Computed values

Nd₅Bi₃ (space group P6₃/mcm) by r²SCAN+rVV10 → unscreened plasma energy of the conduction electrons 2.73 eV, unscreened plasma energy (minimum over polarisation directions) 1.98 eV, solar absorptance of an opaque sample 56 %, daylight transmission at 10 nm thickness 37 %, mean imaginary dielectric constant ε₂ due to interband transitions at wavelengths of 800 to 2500 nm 14
La₆Cu₅Al (space group Cmmm) by r2SCAN → unscreened plasma energy of the conduction electrons 3.58 eV, unscreened plasma energy (minimum over polarisation directions) 3.52 eV, ħω of the lowest plasmon 11.36 eV, quasi-static Q_LSPR (−ε_1/ε_2) at 633 nm 0.20, solar absorptance of an opaque sample 40 %, daylight transmission at 10 nm thickness 27 %
Y₆IrSe₅ (space group C2/m) by r2SCAN → unscreened plasma energy of the conduction electrons 2.02 eV, unscreened plasma energy (minimum over polarisation directions) 1.61 eV, ħω of the lowest plasmon 16.14 eV, solar absorptance of an opaque sample 65 %, daylight transmission at 10 nm thickness 59 %, width of the hyperbolic region 0.00 eV
SrRuRhP₂ (space group I4̄m2) by r2SCAN → unscreened plasma energy of the conduction electrons 3.64 eV, unscreened plasma energy (minimum over polarisation directions) 2.40 eV, ħω of the lowest plasmon 17.71 eV, solar absorptance of an opaque sample 55 %, daylight transmission at 10 nm thickness 33 %, width of the hyperbolic region 0.00 eV
Y2Pd5Au (space group Pbam) by r2SCAN → unscreened plasma energy of the conduction electrons 4.08 eV, unscreened plasma energy (minimum over polarisation directions) 3.82 eV, ħω of the lowest plasmon 0.84 eV, transparency window width above the plasmon energy 0.00 eV, solar absorptance of an opaque sample 48 %, daylight transmission at 10 nm thickness 15 %
Ca₂Ir₂ZnIn₃ (space group Cm) by r2SCAN → unscreened plasma energy of the conduction electrons 4.30 eV, unscreened plasma energy (minimum over polarisation directions) 2.32 eV, ħω of the lowest plasmon 12.62 eV, quasi-static Q_LSPR (−ε_1/ε_2) at 633 nm 0.23, solar absorptance of an opaque sample 41 %, daylight transmission at 10 nm thickness 32 %
Na₂PdBr₅ (space group Cmcm) by r²SCAN+rVV10 → unscreened plasma energy of the conduction electrons 2.22 eV, unscreened plasma energy (minimum over polarisation directions) 0.13 eV, ħω of the lowest plasmon 2.28 eV, onset of interband transitions 1.01 eV, transparency window width above the plasmon energy 0.14 eV, solar absorptance of an opaque sample 67 %
WCo₃Ni₄ (space group I4/mmm) by r2SCAN → unscreened plasma energy of the conduction electrons 3.70 eV, unscreened plasma energy (minimum over polarisation directions) 2.46 eV, quasi-static Q_LSPR (−ε_1/ε_2) at 633 nm 0.17, solar absorptance of an opaque sample 34 %, daylight transmission at 10 nm thickness 11 %, width of the hyperbolic region 0.00 eV